r²SCAN with spin–orbit coupling predicts that HfTiON2 (space group I4mm) has a hole-band spin splitting of 8 meV, a conduction band spin-splitting energy of 0.00 meV and a linear spin-splitting coefficient of the conduction band of 0.07 eV Å.

r²SCAN with spin–orbit coupling gives HgPdP2O7 (space group C2/c) a hole-band spin splitting of 0.00 meV, a linear spin-splitting coefficient for holes of 0.00 eV Å, a conduction band spin-splitting energy of 0.00 meV and a linear spin-splitting coefficient of the conduction band of 0.00 eV Å.

r²SCAN with spin–orbit coupling predicts that CuBe2GaS4 (space group I-42m) has a hole-band spin splitting of 0.00 meV and a conduction band spin-splitting energy of 0.00 meV.

r²SCAN with spin–orbit coupling predicts that CsPaSb2 (space group R-3m) has a hole-band spin splitting of 0.00 meV, a linear spin-splitting coefficient for holes of 0.00 eV Å, a conduction band spin-splitting energy of 0.00 meV and a linear spin-splitting coefficient of the conduction band of 0.00 eV Å.

r²SCAN with spin–orbit coupling predicts that Cs3Zr7BCl20 (space group R-3c) has a hole-band spin splitting of 0.00 meV, a linear spin-splitting coefficient for holes of 0.00 eV Å, a conduction band spin-splitting energy of 0.00 meV and a linear spin-splitting coefficient of the conduction band of 0.00 eV Å.

r²SCAN with spin–orbit coupling gives C9H16O5 (space group P21) a hole-band spin splitting of 0.00 meV and a conduction band spin-splitting energy of 0.00 meV.

r²SCAN with spin–orbit coupling gives Hg2PBrCl (space group C2/m) a hole-band spin splitting of 0.00 meV, a linear spin-splitting coefficient for holes of 0.00 eV Å, a conduction band spin-splitting energy of 0.00 meV and a linear spin-splitting coefficient of the conduction band of 0.00 eV Å.

r²SCAN with spin–orbit coupling gives Cs3Ge2BO7 (space group C2/c) a hole-band spin splitting of 0.00 meV, a linear spin-splitting coefficient for holes of 0.00 eV Å, a conduction band spin-splitting energy of 0.00 meV and a linear spin-splitting coefficient of the conduction band of 0.00 eV Å.